Calculations on an ordered monolayer of the phosphonic acid C8H19O3P (R-PO(OH)2 → RPO3* + H2, R = octyl) on pristine (111) facet of Ir (3.93 molecules/nm², 1 per cell) with rev-vdW-DF2 (remark: not checked against measurements) yield a work function of the uncoated surface of 5.78 eV.